| formula | space group | system | method | remark | result |
|---|---|---|---|---|---|
| monoclinic ZrW<sub>2</sub>Mo | P2/m | under +1.5% shear between [001] and [010] | DFT-PBE | - | electronic density of states near the Fermi level (within about 0.2 eV) 0.791 states/eV per atom; average electron speed at the Fermi level 4.893 10⁵ m/s; strain energy 0.926 meV/atom; shear stress component 1.149 GPa |
| rhombohedral Ga<sub>2</sub>PSb | R3m | (0001) in-plane biaxial strain of -3%, no out-of-plane cell relaxation | DFT-r2SCAN | - | electronic density of states near the Fermi level (within about 0.2 eV) 0.013 states/eV per atom; strain energy 24.35 meV/atom; mean in-plane stress (negative in compression) -5.570 GPa |
| hexagonal antimony | P6<sub>3</sub>/mmc | - | SCAN | - | electronic density of states near the Fermi level (within about 0.2 eV) 0.640 states/eV per atom; average electron speed at the Fermi level 11.54 10⁵ m/s |
| CrMoN2 | P-3m1 | on the lattice of NbMoN2 | AM05 | - | electronic density of states near the Fermi level (within about 0.2 eV) 0.813 states/eV per atom; largest atomic spin magnetic moment 0.001 μB |
| rhombohedral NaTiO<sub>2</sub> | R-3m | - | r2SCAN+rVV10 | - | electronic density of states near the Fermi level (within about 0.2 eV) 0.550 states/eV per atom; average electron speed at the Fermi level 2.064 10⁵ m/s; spin polarization near the Fermi level 72.82 %; largest atomic spin magnetic moment 0.524 μB |
| Hf3VSe8 | - | sheet | PW91 | doubtful | electronic density of states near the Fermi level (within about 0.2 eV) 0.478 states/eV per atom |
| RuPtO4 | Cmmm | - | DFT-PBE | - | electronic density of states near the Fermi level (within about 0.2 eV) 0.614 states/eV per atom |
| trigonal GaAlNSb | P3m1 | - | DFT-PBEsol | - | electronic density of states near the Fermi level (within about 0.2 eV) 0.262 states/eV per atom |
| monoclinic Ti<sub>2</sub>V<sub>2</sub>Si<sub>3</sub>Pd | Pm | +2% axial strain along [001] at fixed cross-section | AM05 | - | electronic density of states near the Fermi level (within about 0.2 eV) 0.743 states/eV per atom |
| hexagonal close-packed zirconium | - | - | DFT-PBEsol | - | electronic density of states near the Fermi level (within about 0.2 eV) 1.008 states/eV per atom; average electron speed at the Fermi level 3.409 10⁵ m/s |
| MnP-type iron monophosphide | Pnma | - | DFT-r2SCAN | doubtful | electronic density of states near the Fermi level (within about 0.2 eV) 0.084 states/eV per atom |
| Co2ZrSi2 | I4/mmm | -3% biaxial strain in the (110) plane | DFT-PBE | - | electronic density of states near the Fermi level (within about 0.2 eV) 0.571 states/eV per atom; strain energy 32.33 meV/atom; mean in-plane stress (negative in compression) -13.10 GPa |
| orthorhombic AuIn<sub>4</sub> | Ccce | - | WC | - | electronic density of states near the Fermi level (within about 0.2 eV) 0.389 states/eV per atom |
| hexagonal Co<sub>5</sub>Cu<sub>3</sub> | P-6m2 | - | PW91 | - | electronic density of states near the Fermi level (within about 0.2 eV) 0.800 states/eV per atom; spin polarization near the Fermi level -60.43 %; largest atomic spin magnetic moment 1.653 μB |
| rhombohedral PtCoOSe | R3m | - | DFT-PBE | doubtful | electronic density of states near the Fermi level (within about 0.2 eV) 0.450 states/eV per atom |
| Si4GeSn3 | Cmm2 | - | rev-vdW-DF2 | - | electronic density of states near the Fermi level (within about 0.2 eV) 0.036 states/eV per atom |